DFT results

When a C atom (bonded to H and 2 C, and to Mo of the surface; C-C 1.43 to 1.47 Å, C-surface Mo 2.49 Å; one of 3 alike) of intact adsorbed SiPh(OMe)3 on bare Mo(110) (coverage 0.65 per nm²) is calculated with PBEsol ΔSCF on r²SCAN+rVV10 geometries (remark: not checked against measurements), the core-level C 1s binding-energy shift (relative to C bonded to H and 2 C in gaseous SiPh(OMe)3, a mean over 3 such atoms, after adding the adsorbate-free surface's work function) is -0.69 eV.